Calculations on Co on La's site in hexagonal La2O3 in P-3m1 (net spin 3 μB at charge -1 and 2 μB at charge -2, in a metastable form at charge -2) with HSE06 (remark: it has rearranged away from the named sites; the host also self-traps holes; such energies were too low in their lab check) yield a vertical photoluminescence energy for hole capture at charge -2 of 2.54 eV.
Calculations on (Al, Nb):HfO2, antipolar orthorhombic Pbca, Al/(all cations) = 6.25%, Nb/(all cations) = 6.25% (epitaxially strained to the (001) plane of the polar phase at -2% biaxial strain, in its own lowest-energy orientation, single Hf28Al2Nb2O64 SQS) with r2SCAN+rVV10 yield an ECN of Al of 5.1, a mean bond length around Al of 1.949 angstrom, an ECN of Hf of 6.8, a mean bond length around Hf of 2.131 angstrom, an ECN of Nb of 6.5 and a mean bond length around Nb of 2.044 angstrom.
With HSE06-D3(BJ)//r2SCAN+rVV10, we obtain for the reaction H2Se(g) → SeH* + H* (dissociative adsorption; SeH goes to the In atom and H to the P atom) at the two atoms of one dimer (bare In and bare P) on clean InP(001)-2×4 reconstruction with mixed dimers (2.77 nm² supercell) (remark: its k-points omit Γ, so the gap may be too wide) a calculated initial band gap E_g of the thin slab with its surface states of 1.68 eV, an energy of the slab's highest occupied state with respect to vacuum prior to reaction of -4.76 eV, an E_LUMO of the slab vs. vacuum (before the step) of -3.08 eV, a calculated E_LUMO − E_HOMO of the thin slab in the TS configuration (surface states counted) of 1.71 eV and a calculated thin-slab band gap including surface states with the products adsorbed of 1.68 eV.
With harmonic transition-state theory on rev-vdW-DF2, we obtain for Rh(acac)(CO)2* → Rh(CH3C(O)CHC(CH2)O)(CO)2* + H* on Rh(111) with an Zn precoverage of 15.9 per nm² (1.57 nm² cell, acac: acetylacetonate) (remark: this method missed its lab check on clean surfaces' barriers; may be too fast, as any rise to the separated fragments isn't counted) a lg(k_fwd/s⁻¹) at 200 °C of -1.1, a lg(k_fwd/s⁻¹) at 300 °C of 1.2, a lg(k_fwd/s⁻¹) at 400 °C of 2.7 and a reactive sticking coefficient at 300 °C (log10) of -9.2.
With r2SCAN on HSE06 geometries, we obtain for a substitutional Rh impurity (Rh(C)) in cubic diamond (carbon) (charge 0, spin 1/2, about C3v symmetry, nucleus: Rh with 12 C at 1.83 to 2.57 Å, part of the defect, 1.83 Å from the atom with the most spin) a Voronoi atomic spin population ρ of 0.271 electrons.
With PBEsol, we obtain for a single Sb adatom on Mo(100) a shortest interatomic distance to Mo at the equilibrium adsorption site (lowest in energy) of 2.76 angstrom, an adatom z coordinate at its ground-state site, with the clean surface's topmost atom at z = 0 of 1.61 angstrom, a Bader charge at the lowest-energy site of -0.50 e and an abs(m_s) of the adatom from Hirshfeld partitioning, lowest-energy adsorption site of 0.00 Bohr magnetons.
Calculations on antiparallel bilayer GeI2 sliding from AbC AcB to AbC BaC stacking (sites labeled bottom to top, uppercase for anions and lowercase for cations) with rev-vdW-DF2 (remark: not checked against measurements) yield an a (constrained to the monolayer lattice constant a_ML) of 4.231 angstrom, a change in the potential step ΔV = V(vacuum above) − V(vacuum below) of -19.3 mV, a 2D ferroelectric polarization (half the magnitude of the out-of-plane dipole change per area on switching) of 0.085 pC/m, a 2D elastic tensor component C11 of one layer of 26.0 N/m and a 2D elastic tensor component C12 of one layer of 6.3 N/m.
With optB88-vdW//rev-vdW-DF2, we obtain for the reaction CH3CHCH2N(CH3)CH3* → CH3CHCH2* + N(CH3)2* on Al-terminated Ni2Al3(10-11) (remark: not checked against measurements) a reaction energy with each species adsorbed separately of -0.94 eV.
With HSE06, we obtain for Mg on Al's site next to Y on Al's site in wurtzite AlN in P63mc (charge 0, spin 1/2, about Cs symmetry, nucleus: Y with 5 N at 2.14 to 2.81 Å, part of the defect, 2.17 Å from the atom with the most spin) a Voronoi atomic spin population ρ of 0.049 electrons, a l = 0 projected spin population in the atom's PAW sphere of 0.003 electrons, a site-projected net spin of p character (PAW sphere) of 0.063 electrons, a d-projected spin magnetization within the atom's PAW sphere of 0.059 electrons and a N_f↑ − N_f↓ in the atom's PAW sphere of 0.008 electrons.
Calculations on the Mg–Ti complex (Mg(Hf)–Ti(Hf)) in ferroelectric orthorhombic hafnium oxide (most stable geometry for each charge state) with DD-r2SCAN (remark: the pair may not be bound; its two charges lie on unlike sites or axes; not checked against measurements) yield a (3-/2-) level relative to the valence band maximum of 4.55 eV, a pressure coefficient of the (-2/-3) transition level relative to the valence band maximum of 29 meV/GPa and a pressure dependence of the (-2/-3) level depth below E_C, d(E_C − E_T)/dP of -18 meV/GPa.
Calculations on Al(C2H5)2Cl adsorbed on Al-terminated γ-TiAl(110) with rev-vdW-DF2 (remark: this method missed its lab check on binding energies; some starts fell apart, so it may be short-lived) yield a harmonic ΔG_ads at 200 °C, 10 Pa of -0.11 eV and a harmonic ΔG_ads at 300 °C, 10 Pa of 0.17 eV.
Calculations on an F atom (in FS; bonded to S) of reacted SF4 (split into FS (on Ti) and 3 × F (on Ti)) on clean TiN(100) (adsorbate coverage of 0.86 per nm²) with r2SCAN ΔSCF on r2SCAN+rVV10 geometries (remark: its lab check passed, but had no case like this; other products may be lower) yield a F 1s core-level binding energy relative to E_F (calibrated against one experimental peak) of 684.65 eV.
With r²SCAN, we obtain for bulk InN (P63mc) in which selenium occupies 6.25% of the nitrogen positions (impurity density 2.0×10²¹ cm⁻³) (neutral dopants in a periodic supercell, undoped r2SCAN lattice parameters, without SOC) (remark: the same calculation in HSE06 missed its lab check) a cc component of the optical mass tensor for undoped host bands rigidly filled to the same electron density of 0.549 m₀ and a m*_opt ⊥ c (undoped host, rigid bands, same n) of 0.590 m₀.
With DD-r2SCAN + one-dimensional multiphonon theory with HSE06 coupling, we obtain for a N atom occupying an O lattice site (N(O)) in anatase titanium dioxide in I41/amd, no. 141 (net magnetization 1 μB (q = +2), 0 μB (q = +1), metastable geometry for q = +2) (remark: one charge is never the lowest (negative U); the host also self-traps holes; from an extrapolated curve; such values missed their lab check badly, and real capture can be far faster) a direct multiphonon-emission cross section for valence-band hole capture at 300 K, q = +1 of 2.7e-19 cm².
Calculations on cyclo[CH(SiCl)CHCHCHCH]_ads → cyclo[CH(Si)CHCHCHCH]_ads + Cl_ads at the Si/Ti-terminated Ti5Si3(0001) surface with harmonic transition-state theory on rev-vdW-DF2 (remark: this method missed its lab check on barriers; the program warned about an electronic state) yield a lg(k_fwd/s⁻¹) at 200 °C of 12.3, a lg(k_fwd/s⁻¹) at 300 °C of 12.4, a lg(k_fwd/s⁻¹) at 400 °C of 12.4 and a log10 of the reverse reaction rate per site in s⁻¹ at unit coverages and 300 °C of 1.4.
Calculations on a Ca atom occupying a Mo lattice site (Ca(Mo)) in 2H-molybdenum diselenide in P63/mmc, no. 194 with HSE06 yield a nearest-neighbour distance d_NN of Ca (neighbour: Se), charge 0 of 2.70 angstrom, a Ca displacement from the ideal lattice site, charge state 0 of 0.01 angstrom, a nearest-neighbour distance d_NN of Ca (neighbour: Se), charge -1 of 2.70 angstrom, a Ca displacement from the ideal lattice site, charge state -1 of 0.01 angstrom, a nearest-neighbour distance d_NN of Ca (neighbour: Se), charge -2 of 2.70 angstrom and a Ca displacement from the ideal lattice site, charge state -2 of 0.03 angstrom.
With transition-state theory with Eckart tunneling on r2SCAN-D4//ωB97X-D3(BJ), we obtain for the protonolysis reaction NbF2I3(g) + HI(g) → NbFI4(g) + HF(g) (remark: the same calculation in ωB97M-V missed its lab check on rates) a log10 k_HPL at 100 °C (k in cm³/molecule/s) of -20.9, a log10 k_HPL at 200 °C (k in cm³/molecule/s) of -19.4, a log10 k_HPL at 300 °C (k in cm³/molecule/s) of -18.3 and a log10 k_HPL at 400 °C (k in cm³/molecule/s) of -17.6.
Calculations on the gas-phase dissociative electron attachment e⁻ + Ta(NtBu)Cl → TaCl + NtBu⁻ with CCSD(T)//ωB97X-D3(BJ) (remark: not checked against measurements; includes a large, rough spin-orbit shift; a ground state's spin is unsure) yield a reaction threshold energy from thermochemistry at 0 K of 5.73 eV.
With DD-r2SCAN, we obtain for B on Ga's site next to a vacancy of Ga in wurtzite GaN in P63mc (in its lowest form at each charge) (remark: not checked against measurements) a ΔV_rel (q = -2, E_F = E_V) of -9.1 Å3, a relaxation volume in charge state -2 with the Fermi level at the conduction band minimum of -21.1 Å3, a rate of change of the formation energy with equibiaxial tensile strain in (001), charge -2, Fermi level at the top of the valence band of 210 meV/%, a dE_f/dε for uniaxial stress ∥ [100] (ε > 0 in tension, q = -2, E_F = E_VBM, min. over orientations) of 36 meV/% and a formation energy change per unit tensile strain under [100] uniaxial stress, highest value over orientations, q = -2, E_F at the valence band maximum of 93 meV/%.
Calculations on the reaction SiH3OCH(CH2N(CH3)2)(CH3)* → SiH2OCH(CH2N(CH3)2)(CH3)* + H* on Ni(111) with rev-vdW-DF2 (remark: this method missed its lab check; the path may rise further; it probably has a faster way to split; only an estimate, as no saddle converged) yield an intrinsic activation energy of the surface step, from the adsorbed reactant of 0.23 eV and a transition-state energy relative to the gas-phase reactant of -0.56 eV.
With ωB97M-V/SMD//B3LYP-D4, we obtain for the aqueous cleavage of the Ti-N bond of Ti(OOH)(OH)2-NHTi(OH)3 (a cluster model of titanium nitride in peroxide) by F⁻ (pathway with the entering group first bound to the metal, at 1 M etchant with 3 more explicit waters) (remark: this method missed its lab check; the metal has fewer neighbors than in many solids, so may react far more easily than its film; the metal may hold too few waters; ωB97M-V's barriers on metals are below measured ones; forms with a further bridge, which can be much lower, were left out) a gas-phase electronic contribution to the activation free energy at 25 °C of 0.4 kJ mol⁻¹, an implicit solvation term in ΔG‡ (25 °C) of 36.0 kJ mol⁻¹, a zero-point energy contribution to the Gibbs free energy of activation at 25 °C of -13.3 kJ mol⁻¹, a thermal enthalpy contribution to ΔG‡ at 25 °C of 0.6 kJ mol⁻¹ and a −TΔS‡ at 25 °C of -2.7 kJ mol⁻¹.
With PBEsol on rescaled r2SCAN geometries, we obtain for the Br–vacancy complex in Ta (tantalum) in Im-3m, no. 229 (bromine uptake from gaseous Br2 at a site bordered by 11 Ta, counting the cost of creating the vacancy) (remark: not checked against measurements) a solution energy without ZPE correction of 1.86 eV and a heat of solution with the ZPE correction calculated in r2SCAN of 1.86 eV.
Calculations on Ga on Zr's site next to Ta on Zr's site in monoclinic ZrO2 in P21/c (charge 0, atom: Ta with 7 O at 1.94 to 2.28 Å, part of the defect) with PBEsol ΔSCF on r2SCAN geometries (remark: such values missed their lab check, which had only other elements; the frozen core may make Ta's shifts 10 to 20% too large) yield a Ta 4f core-level binding energy shift relative to substitutional Ta on the Zr site in charge state +1 of -0.36 eV.
With r²SCAN, we obtain for an O atom (bonded to 3 Ga; 3.74 Å from the defect) at interstitial H (charge +1; as a hydroxyl; nearest metals Ga at 2.3 Å, Ga at 2.4 Å, Ga at 2.6 Å, Zn at 2.6 Å and Zn at 3.0 Å) in a-Ga-Zn-O (cation ratio Ga:Zn = 2:1) (remark: not checked against measurements; a learned potential made the glass; without the cell's charged background, about 0.2 eV higher per unit of positive charge; with the core hole its sign may differ) an O 1s binding energy shift in the initial-state approximation, relative to the O mean in the pristine film of 0.50 eV and an initial-state O 1s core-level shift (CLS) from the same atom's binding energy in the pristine structure of 0.12 eV.